Simulation summary

r2SCAN predicts that beta-ZrSi [Cmcm] has an average phonon frequency of the Zr atoms of 184 cm⁻¹ and an average phonon frequency of the Si atoms of 323 cm⁻¹. r2SCAN predicts that La2MnZrS6 [P21/c] has an average phonon frequency of the La atoms of 99 cm⁻¹, an average phonon frequency of the Mn atoms of 136 cm⁻¹, an average phonon frequency of the Zr atoms of 160 cm⁻¹ and an average phonon frequency of the S atoms of 221 cm⁻¹.